HISS predicts that substitutional N at the O site in amorphous InGaZnO4 quenched at 270 K/ps (where the host O had bonds of 1.84, 2.05, 2.14 and 2.18 Å to Ga, Zn, In and Zn, respectively) (remark: a learned potential made the glass; not checked against measurements, and a related check on crystals missed; one site in one model) has a reaction energy for filling the oxygen vacancy with ½N2 (charge state 0 → -1, Fermi level at the CBM, negative if favorable) of -0.87 eV and a reaction energy for filling the oxygen vacancy with ½N2 (charge state +2 → -1, Fermi level at the CBM, negative if favorable) of -2.60 eV.